{"formula": "RuMo5Cu2", "sg": "P-6m2", "xc": "HSE06", "remark": "doubtful: it includes the strain energy of another functional's geometry", "formation energy [eV per atom]": 0.5}
{"formula": "gallium orthotantalate", "sg": "P1", "xc": "SevenNet-l3i5 (machine-learned potential)", "formation energy [eV per atom]": -2.4}
{"formula": "BaNi2HfO6", "sg": "R-3c", "xc": "PBE+U", "formation energy [eV per atom]": -2.3}
{"formula": "TiCo5", "sg": "F-43m", "xc": "optB86b-vdW", "remark": "doubtful", "formation energy [eV per atom]": -0.1}